Task: estimate the r2SCANh result for Sr(N3)2 (Fddd).
Answer: computed least direct gap 4.92 eV, computed band gap with spin-orbit coupling 4.88 eV, density 2.74 g/cm³ and energy above competing phases 82 meV/atom
When it is measured, the density is 2.73 g/cm³.

Q: What does HSE06 give for tetragonal Zn<sub>3</sub>BeO<sub>4</sub> (I-42m)?
A: The computed least direct gap is 3.39 eV.

Task: estimate the HSE06 result for rhombohedral BiMgF<sub>6</sub> (R-3).
Answer: computed least direct gap 3.56 eV

Q: What does HSE06 give for trigonal AlGeO<sub>3</sub> (P-31m)?
A: The computed least direct gap is 5.04 eV, the computed band gap with spin-orbit coupling is 5.04 eV, the density is 4.21 g/cm³ and the energy above competing phases is 6 meV/atom.

Q: What does HSE06 give for cubic Zn<sub>4</sub>OS<sub>3</sub> (P-43m)?
A: The computed least direct gap is 2.24 eV, the density is 4.39 g/cm³ and the energy above competing phases is 82 meV/atom.

Task: estimate the HSE06 result for orthorhombic SiS (Pnma).
Answer: computed least direct gap 1.39 eV

Task: estimate the HSE06 result for hexagonal SmPO<sub>4</sub> (P6<sub>2</sub>22) (remark: 4f levels left out).
Answer: computed least direct gap 7.16 eV

Q: What does HSE06 give for monoclinic CuMnGaSe<sub>3</sub> (Cc)?
A: The computed least direct gap is 1.69 eV and the computed band gap with spin-orbit coupling is 1.67 eV.

Q: What does HSE06 give for ZrVF6 (Fm-3m)?
A: The computed least direct gap is 3.29 eV.

Q: What does HSE06 give for HoPO4 (I41/amd) (remark: 4f levels left out)?
A: The computed least direct gap is 8.13 eV.

Task: estimate the HSE06 result for orthorhombic ZnBe<sub>2</sub>Se<sub>3</sub> (Cmc2<sub>1</sub>).
Answer: computed least direct gap 4.16 eV

Q: What does r2SCAN+U give for BaSrFe4O8 (P-31m)?
A: The computed least direct gap is 3.66 eV and the computed band gap with spin-orbit coupling is 3.64 eV.

Task: estimate the r2SCAN0 result for rock-salt RbF (Fm-3m).
Answer: computed least direct gap 8.99 eV, density 3.93 g/cm³ and energy above competing phases -613 meV/atom
In the lab, RbF (Fm-3m) shows a band gap of 10.3 eV (rock salt, mostly low-temperature values) and a density of 3.86 g/cm³ (halite type).

Task: estimate the HSE06 result for rhombohedral Cu<sub>3</sub>Mg<sub>2</sub>SbO<sub>6</sub> (R-3c).
Answer: computed least direct gap 2.53 eV, density 5.30 g/cm³ and energy above competing phases -46 meV/atom

Task: estimate the HSE06 result for rhombohedral YZnPO (R-3m).
Answer: computed least direct gap 2.11 eV

Task: estimate the HSE06 result for B-type Sc<sub>2</sub>O<sub>3</sub> (C2/m).
Answer: computed least direct gap 5.52 eV
Experiment gives Sc2O3 (Ia-3) a band gap of 5.7 eV.